First-principles data

orthorhombic LiTi₂MnF₁₀ (Fdd2) by PBE+U -> max. atomic spin moment ms 4.670 μB